DFT results

BiAuTe2 [R-3m]
functional: PBEsol
G_VRH: 5.19 GPa
Hill-averaged Young's modulus: 14.82 GPa
elastic stiffness constant C11: 32.96 GPa
elastic stiffness constant C12: 22.25 GPa
elastic stiffness constant C13: 40.81 GPa